Simulation summary

HSE06+D3(BJ) run on monoclinic VHf2SSe5 (Cm), keeping the VPt2SSe5 lattice finished: calculated energy band gap = 0.0 eV